r2SCAN meta-GGA gives orthorhombic Ag5CuTi4 (Amm2, no. 38) an average distance from Ag to its 14 nearest neighbors of 2.980 Å.